First-principles data

Within TM, MgZnTe2 (P-4m2) (+2.4% uniaxial strain along [001]) is found to have an elastic strain energy of 1.897 meV atom⁻¹ and a uniaxial tensile stress (negative in compression) of 0.875 GPa.